Computed values

| compound | symmetry | system | theory | remark | result | experiment |
|---|---|---|---|---|---|---|
| Gd4NiGa6Si6 | Im-3m, cubic | - | PBE+U | - | formation energy from the elements -0.39 eV per atom | - |
| CoCu | Pmmn | - | PBEsol | - | theoretical band gap 0.00 eV | - |
| ZrSiC2 | P63mc, hexagonal | - | SevenNet-l3i5 (machine-learned potential) | - | lowest zone-centre optic mode frequency (negative when imaginary) 51.54 cm⁻¹ | - |
| lithium niobate (LiNbO3) | Pna21, orthorhombic | (001)-plane biaxial strain: -1.2% | RPBE | doubtful: it includes the strain energy of another functional's geometry | elastic strain energy 9.674 meV/atom | - |
| In3Ga3Al2N8 | P3m1, trigonal | - | PBE | - | average electron effective mass 0.11 m₀ | - |
| ordered Hf0.25Zr0.75N | R-3m, rhombohedral | - | AM05 | - | N(E) within ~0.2 eV of EF 0.288 states/eV per atom | - |
| KPb2PCl2 | P-6m2 | - | PET-MAD-S 1.6 (machine-learned potential) | without LO-TO splitting | maximum zone-center phonon frequency (no LO-TO splitting) 237 cm⁻¹ | - |
| B1 yttrium monoselenide | - | (001)-plane biaxial strain: +2.4% | PBEsol | - | theoretical band gap 0.00 eV | unstrained YSe (Fm-3m): band gap = 0 eV (a metal, no gap) |
| Na2LuAgI6 | Fm-3m, cubic | - | PBEsol | - | formation energy from the elements -1.09 eV per atom | - |
| ordered Si0.5Ge0.5 | P3m1, trigonal | under 1 GPa | PBE0 | - | theoretical Eg^dir 2.226 eV | - |
| Ag2CuSn | P21/m, monoclinic | (100)-plane biaxial strain: +4.5% | LDA | - | theoretical band gap 0.00 eV | - |
| SnSSe | - | 2D sheet, under an in-plane biaxial strain of +4.8% | HSE06@PBE | doubtful | electron affinity χ 5.02 eV | - |